{"formula": "Cu4K2S9Y4", "sg": "C2/m", "xc": "DFT (r2SCAN)", "electron effective mass m_e* along the b direction [mₑ]": 0.32, "electron effective mass m_e* along the a direction [mₑ]": 1.0}
{"formula": "Cr4OF11", "sg": "P2", "xc": "r2SCAN+U", "electron effective mass along the c axis [mₑ]": 1.6, "electron effective mass m* parallel to the reciprocal axis a* [mₑ]": 18, "electron effective mass m_e* along the b direction [mₑ]": 35}
{"formula": "CrPS3", "sg": "Pnma", "xc": "r2SCAN+rVV10", "electron effective mass m_e* along the b direction [mₑ]": 0.16, "electron effective mass along the c axis [mₑ]": 6.8, "electron effective mass m_e* along the a direction [mₑ]": 35}
{"formula": "Ca2GeTe3", "sg": "Immm", "xc": "r2SCAN+rVV10", "electron effective mass m_e* along the b direction [mₑ]": 0.047, "electron effective mass m_e* along the a direction [mₑ]": 1.7, "electron effective mass along the c axis [mₑ]": 23}
{"formula": "CaO6V2", "sg": "C2/c", "xc": "DFT (r2SCAN)", "electron effective mass in a direction tilted 3 degrees from the c axis [mₑ]": 1.8, "electron effective mass m_e* along the b direction [mₑ]": 4.2, "m_n* at 3° to the bc-plane normal [mₑ]": 12}
{"formula": "Ba2O10Te3", "sg": "C2/m", "xc": "DFT (r2SCAN)", "electron effective mass m_e* along the b direction [mₑ]": 0.58, "effective electron mass at 17° to the [101] direction [mₑ]": 0.97, "electron effective mass in a direction tilted 22 degrees from the c axis [mₑ]": 6.2}
{"formula": "C14H20N2S2", "sg": "P21/c", "xc": "r2SCAN+rVV10", "electron effective mass m_e* along the b direction [mₑ]": 3.0, "electron effective mass in a direction tilted 5 degrees from the c axis [mₑ]": 3.5, "m_n* at 5° to the bc-plane normal [mₑ]": 8.8}
{"formula": "C18H14AuCl2PS", "sg": "P-1", "xc": "r2SCAN+rVV10", "effective electron mass at 15° to the [10−1] direction [mₑ]": 8.6, "electron effective mass at 9° from the b axis [mₑ]": 19, "m_n* at 20° to the bc-plane normal [mₑ]": 43}
{"formula": "Tl2VBr2Cl4", "sg": "C2/m", "xc": "r2SCAN+U+rVV10", "electron effective mass m* parallel to the reciprocal axis a* [mₑ]": 3.0, "electron effective mass along the c axis [mₑ]": 3.2, "electron effective mass m_e* along the b direction [mₑ]": 41}
{"formula": "Cl6KMnV", "sg": "P312", "xc": "r2SCAN+U+rVV10", "m_n* parallel to the (001) plane [mₑ]": 3.6, "electron effective mass along the c axis [mₑ]": 13}
{"formula": "ordered TlBr0.2Cl0.8", "sg": "R-3m", "xc": "r2SCAN+rVV10", "m_n* parallel to the (001) plane [mₑ]": 0.35, "electron effective mass along the c axis [mₑ]": 0.34}
{"formula": "C17H18ClNO", "sg": "P-1", "xc": "r2SCAN+rVV10", "electron effective mass in a direction tilted 14 degrees from the c axis [mₑ]": 6.3, "m_n* at 12° to the bc-plane normal [mₑ]": 20, "electron effective mass at 18° from the b axis [mₑ]": 30}
{"formula": "CrCuS3Sr", "sg": "Cmcm", "xc": "DFT (r2SCAN)", "electron effective mass along the c axis [mₑ]": 0.41, "electron effective mass m_e* along the a direction [mₑ]": 2.2, "electron effective mass m_e* along the b direction [mₑ]": 7.3}
{"formula": "AgBeCsF4", "sg": "P21/m", "xc": "DFT (r2SCAN)", "electron effective mass at 9° from the a axis [mₑ]": 0.61, "electron effective mass m_e* along the b direction [mₑ]": 0.67, "m_e* at 9° from the ab-plane normal [mₑ]": 0.89}
{"formula": "Cu2Fe2Ge4O13", "sg": "P21/m", "xc": "r2SCAN+U", "electron effective mass m_e* along the b direction [mₑ]": 46}
{"formula": "Ca2Mg2N4Pu", "sg": "C2/m", "xc": "DFT (r2SCAN)", "effective electron mass at 20° to the [101] direction [mₑ]": 0.36, "electron effective mass along [10−1] [mₑ]": 0.96, "electron effective mass m_e* along the b direction [mₑ]": 0.96}
{"formula": "BiCe2Cs3Te6", "sg": "C2/m", "xc": "r2SCAN+rVV10", "electron effective mass m_e* along the b direction [mₑ]": 36, "electron effective mass m_e* along the a direction [mₑ]": 47}
{"formula": "BaN10Si7", "sg": "Pc", "xc": "DFT (r2SCAN)", "electron effective mass m_e* along the b direction [mₑ]": 0.54, "electron effective mass at 8° from the a axis [mₑ]": 0.66, "m_e* at 8° from the ab-plane normal [mₑ]": 1.9}
{"formula": "C5H6N6S4", "sg": "P-1", "xc": "r2SCAN+rVV10", "electron effective mass at 9° from the b axis [mₑ]": 2.3, "m_n* at 26° to the bc-plane normal [mₑ]": 7.5, "effective electron mass at 3° to the [10−1] direction [mₑ]": 16}
{"formula": "AuGeO8P2", "sg": "C2/m", "xc": "DFT (r2SCAN)", "effective electron mass at 21° to the [101] direction [mₑ]": 3.1, "effective electron mass at 14° to the [10−1] direction [mₑ]": 5.0, "electron effective mass m_e* along the b direction [mₑ]": 7.5}
{"formula": "Br6Cu5Li", "sg": "P3m1", "xc": "r2SCAN+rVV10", "m_n* parallel to the (001) plane [mₑ]": 0.33, "electron effective mass along the c axis [mₑ]": 0.34}
{"formula": "LiO3Ta", "sg": "C2/m", "xc": "DFT (r2SCAN)", "electron effective mass m* parallel to the reciprocal axis a* [mₑ]": 1.5, "electron effective mass m_e* along the b direction [mₑ]": 2.5, "electron effective mass along the c axis [mₑ]": 31}
{"formula": "C16H14Br2N2", "sg": "P21/c", "xc": "r2SCAN+rVV10", "electron effective mass in a direction tilted 6 degrees from the c axis [mₑ]": 6.7, "electron effective mass m_e* along the b direction [mₑ]": 27, "m_n* at 6° to the bc-plane normal [mₑ]": 44}
{"formula": "O12Y4Zr3", "sg": "P-1", "xc": "DFT (r2SCAN)", "electron effective mass m* along a direction tilted 36° from the reciprocal axis b* [mₑ]": 1.2, "electron effective mass in a direction tilted 41 degrees from the c axis [mₑ]": 1.4, "electron effective mass at 16° from the a axis [mₑ]": 6.1}